Computed values

With r²SCAN-D4/SMD//B3LYP-D4, we obtain for the aqueous cleavage of the In-O bond of In(OH)2(H2O)-OSn(OH)3 (a cluster model of an oxide of In, Ga, Zn or Sn, such as IGZO or ITO) by F⁻ (3 additional explicit water molecules, 1 M etchant, pathway in which the metal first binds the incoming group) (remark: this method missed its lab check; includes the metal's uptake of water; the metal may hold too few waters; forms with a further bridge, which can be much lower, were left out) a G(intermediate) − G(separated reactants) at 25 °C (bond intact, new non-aqua ligand on the metal) of -115.2 kJ mol⁻¹.

Calculations on a self-supporting film (orientation (001), thickness 0.59 nm) of TaAs (I4_1md) (4 atomic layers thick, inequivalent surfaces, Ta-terminated top covered by an ordered nitrogen overlayer at 8.4 atoms nm⁻²) with RPBE on rescaled r²SCAN geometries (remark: this method missed its lab check on elements' work functions) yield a work function Φ averaged over both faces of 5.66 eV.

Calculations on the second transition state in the aqueous cleavage of the Si-C bond of Si(OH)2F-CH3 (a cluster model of a low-k organosilicate) by HF with H3O⁺ (3 further explicit waters, etchant at 1 mol/L, its parts already together, associative path; at this point: Si-C breaks and H transfer) with B3LYP-D4/C-PCM yield a Si–C(leaving group) distance of 2.030 Å and a magnitude of the imaginary wavenumber of 1208 1/cm.

With harmonic transition-state theory on RPBE//rev-vdW-DF2, we obtain for the reaction Al(CH3)* → Al* + CH3* on Al-terminated Al3Ti(110) precovered with 10.7 C per nm² (surface cell area 1.4 nm²) (remark: the surface itself rearranges; the layer has a lower arrangement that the search missed; the saddle has no imaginary mode on a rigid slab; may include a further rebuilding of the surface) a log10 of the forward rate constant in s⁻¹ at 200 °C of 4.8, a log10 of the forward rate constant in s⁻¹ at 300 °C of 6.0 and a log10 of the forward rate constant in s⁻¹ at 400 °C of 6.9.

With DD-r²SCAN + one-dimensional multiphonon theory with HSE06 coupling, we obtain for Hf on In's site next to a vacancy of Ga in InGaZnO4 (P2/m) (with its cations ordered, on the In site with 6 O neighbours at a mean 2.19 Å, net spin 1 μB at charge +1 and 2 μB at charge 0, in a metastable form at charge +1) (remark: may be a broken-symmetry spin state; one charge is never the lowest (negative U); the carrier's state changes on the way, so the curve is extrapolated; the carrier changes its orbital on the way; from an extrapolated curve; other routes probably dominate; such values missed their lab check badly, and real capture can be far faster) a σn(T = 300 K) for direct multiphonon capture of an electron at a defect of charge +1 of 7.5e-22 cm².

With RPBE//r²SCAN+rVV10, we obtain for the etch step (*Ge)3GeF + MeOH(g) → (*Ge)3Ge(OCH3) + HF(g) (MeOH replacing F) on Ge(111), with one F on each top Ge atom (1.25 nm² cell) (remark: not checked against measurements) an adsorption energy before reaction (negative if bound) of 0.10 eV, a ΔE_rxn (separated reactants → separated products) of 0.21 eV, an E(adsorbed products) − E(separated reactants) of 0.27 eV and a ΔE_des of the gaseous product of -0.06 eV.

Calculations on a Si dangling bond (backed by two Si and one Ge, a model of the Pb1 centre) with P in place of the Si near the interface of SiO2 on Si0.75Ge0.25(001) strained to Si (1.0 Å into the Si0.75Ge0.25 from interface 1) with DFT (r2SCAN) (remark: one site in one model; shallow levels aren't counted) yield a charge state stable throughout the band gap of Si0.75Ge0.25 of 0.00 e.

With DFT (r2SCAN), we obtain for chromium diffusion by exchange with a vacancy in TiSi (Pnma) (on the Ti site, paired with a V_Ti, axes b < c < a) (remark: not checked against measurements; activation energies built on it missed their lab check) an energy barrier for migration parallel to [010] of 3.15 eV, an upper-bound activation energy for migration in three dimensions of 3.62 eV and a maximum saddle-point energy of the dopant-moving jumps, with the lowest dopant–vacancy pair as zero of 2.47 eV.

Calculations on Ru(hfac)2(CO)2 adsorbed on Ru(0001) precovered with 5.0 H per nm² (1.59 nm² cell, hfac: hexafluoroacetylacetonate) with RPBE//rev-vdW-DF2 (remark: the same calculation in rev-vdW-DF2 missed its lab check on clean surfaces; the search may have missed a lower arrangement of the layer) yield an E_ads (negative if bound) of 1.41 eV and a weakening of adsorption relative to the clean surface (positive if weaker) of 0.38 eV.

With r²SCAN with semicore states, we obtain for an O atom (bonded to 3 Ga at 1.83 to 2.16 Å) in am-Ga2O3 (defect-free, melt-quenched sample 5) (remark: such values missed their lab check; a learned potential made the glass) a ¹⁷O C_Q of 6.10 MHz.

With r²SCAN+rVV10//rev-vdW-DF2, we obtain for Cp/Ir(100) (remark: the same calculation in rev-vdW-DF2 missed its lab check) a formation energy referenced to gas-phase CH4 and H2 of 3.26 eV.

With HSE06 ΔSCF on r²SCAN geometries, we obtain for an O atom (neighbours Ga at 1.85 Å (which has 4 O), Ga at 1.87 Å (5 O), Zn at 1.98 Å (4 O); 3.85 Å from the defect) at interstitial H (charge -1; as H on metal; nearest metals Ga at 1.6 Å, Ga at 2.0 Å, Ga at 2.5 Å, Ga at 3.1 Å and Zn at 3.4 Å) in amorphous gallium zinc oxide with an atomic Ga:Zn ratio of 2:1 (remark: not checked against measurements; a learned potential made the glass; usually not the lowest form at this charge; without the cell's charged background, about 0.2 eV higher per unit of positive charge) a XPS chemical shift ΔEb of the O 1s level relative to its mean in the defect-free film of -0.34 eV.

With PBE0-D3(BJ)/SMD//B3LYP-D4, we obtain for the aqueous oxidation of the Si-H bond of Si(SiH3)(CH3)(OH)-H (a cluster model of silicon with carbon) by peracetic acid (stepwise oxidation mechanism, 3 additional explicit waters, etchant concentration 1 mol/L) (remark: this method missed its lab check) a log10(k_Eyring/s⁻¹) per bond at 25 °C with 1 mol/L etchant of -4.2.

Calculations on the Ge_Zr-Nb_Zr associate in monoclinic ZrO2 (charge state -2, total spin 1/2, approximate point group C1) with r²SCAN on HSE06 geometries yield a spin population summed over all Ge atoms of 0.00 electrons, a spin population summed over all Nb atoms of 0.72 electrons, a spin population summed over all O atoms of 0.20 electrons and a spin population summed over all Zr atoms of 0.08 electrons.

With r²SCAN on HSE06 geometries, we obtain for C on N's site next to Ca on Al's site in wurtzite AlN (P63mc) (charge +1, spin 1/2, about Cs symmetry, nucleus: Al with 4 N at 1.86 to 1.94 Å, 1.94 Å from the atom with the most spin) (remark: this charge is never the stable one; the isotropic part lacks core polarization) an a_iso(²⁷Al) of -21.3 MHz and a ²⁷Al anisotropic hyperfine constant b (A∥ = a + 2b) of 0.70 MHz.

Calculations on the F_O-Y_Hf associate in hafnon (HfSiO4) (charge +1, spin 1/2, about Cs symmetry, nucleus: Si with 4 O at 1.60 to 1.69 Å, 1.69 Å from the atom with the most spin) with PBEsol on HSE06 geometries (remark: the isotropic part lacks core polarization) yield an isotropic HFCC of ²⁹Si of 15.8 MHz and an anisotropic ²⁹Si hyperfine constant b (A∥ = a + 2b) of 0.34 MHz.

Calculations on magnesium at the [1-10] tilt Σ11 (332) symmetric coincidence-site-lattice grain boundary in FCC Cu (Cu substitutional site, 3.3 Å off the boundary plane, 1 solute/1.20 nm²) with DFT (r2SCAN) (remark: this method missed its lab check) yield an impurity segregation energy with respect to the substitutional position in bulk Cu (negative = attractive) of -0.07 eV.

With hybrid DFT (HSE06), we obtain for a near-interface V_Si at Al2O3/4H-SiC(0001) (depth 5.9 Å in 4H-SiC from interface 1, Si-face (0001) 4H-SiC/Al2O3, 4-fold C-coordinated site) (remark: one site in one model; this method missed its lab check) an Et − Ev (-1/-2), 4H-SiC of 2.40 eV, a thermodynamic charge-transition level ε(-1/-2) below the conduction-band minimum of 4H-SiC of 0.73 eV, a (-1/-2) charge transition level above the a-Al2O3 VBM of 3.90 eV, a conduction band minimum of amorphous Al2O3 minus the (-1/-2) charge transition level of 1.54 eV, an Et − Ev (-2/-3), 4H-SiC of 2.69 eV and a thermodynamic charge-transition level ε(-2/-3) below the conduction-band minimum of 4H-SiC of 0.45 eV.

Calculations on Si on Ag's site in Ag (Fm-3m) with DFT (r2SCAN) (remark: not checked against measurements) yield an E_sol(Si) vs. bulk Si of 0.84 eV.

With B3LYP-D4/C-PCM, we obtain for INT1 for H3PO4-aided hydrolysis of the Si–N bond in Si(OH)3–N(CH3)SiH3 (SiCN cluster model) in water (3 further explicit waters, etchant at 1 mol/L, associative path; at this point: adduct) a Si–N(leaving group) distance of 1.967 Å.

With hybrid DFT (HSE06), we obtain for an O monovacancy near the interface of HfO2-capped, Ga-terminated GaAs(001) (3.5 Å into the amorphous HfO2 from interface 2, the lower cation-terminated (001) face of GaAs against HfO2, at a site bonded to 2 Hf, Fermi level at the VBM of GaAs, against O2 molecules) (remark: one site in one model; not checked against measurements) a formation energy, charge state +1 of 4.26 eV and a formation energy, charge state 0 of 6.29 eV.

Calculations on an In atom (bonded to 6 O; to 5 O without the defect; 2.73 Å from the defect) at an O vacancy (charge +2; the missing O was bonded to 3 In and 1 Zn; nearest metals In at 2.2 Å, In at 2.3 Å, Zn at 2.7 Å, In at 2.7 Å and In at 3.4 Å) in amorphous indium zinc oxide with an atomic In:Zn ratio of 5:1 with DFT (r2SCAN) (remark: such values missed their lab check, which had only other elements; a learned potential made the glass) yield a quadrupole coupling constant C_Q of ¹¹⁵In of 275 MHz and a ηQ of 0.87.

Calculations on Sc migration by the vacancy mechanism in PtAl2 (Fm-3m) (on Al's site, paired with a vacancy of Al) with optB86b-vdW on r²SCAN geometries (remark: not checked against measurements; activation energies built on it missed their lab check) yield a migration energy for three-dimensional diffusion of 0.92 eV and a maximum saddle-point energy of the dopant-moving jumps, with the lowest dopant–vacancy pair as zero of 0.42 eV.

With RPBE, we obtain for Ag_Co at the Si-terminated CoSi2(111)/Ta-terminated WC-type TaN(0001) coincidence interface (areal solute density 1/0.86 nm⁻², commensurate 7:12 surface cells, θ = 10.9°, ε(TaN) = -2.2%, -2.2%) (remark: the same calculation in r2SCAN missed its lab check; an idealized interface, with no sites tried inside the TaN; the conductor would break within itself first) a Δ(2γ_int) per solute atom in the Rice-Wang model, solute on the TaN fracture surface (negative = embrittling) of -1.12 eV.